r²SCAN+rVV10 predicts that a free-standing (100) film of 6 cation layers cut from polar orthorhombic (Pca21) ZrO2 (polar axis c, 1×2 cell, bare, doped with 1 Al for Zr and 1 interstitial H per 51 Å² cell, dopants in the middle layers) (remark: not checked against measurements; the doped film is only metastable) has a solution energy (corundum and H2O consumed, monoclinic ZrO2 formed) of 0.535 eV per Al and an absolute value of the change in the vacuum potential jump on dopant incorporation of 0.07 eV.

one-shot HSE06 on r²SCAN+rVV10 orbitals and geometries gives a free-standing HfO2 slab (parent phase: polar orthorhombic Pca21, orientation: (100), cation layers: 6) (clean 1×2 slab, polar direction c, 1 V_O and 2 substitutional Al on Hf sites per 51 Å² cell, dopants in cation layer 2 (surface = 1)) (remark: not checked against measurements; the doped film is only metastable) a reaction energy for Al doping from corundum with monoclinic HfO2 as the by-product of 0.708 eV per Al.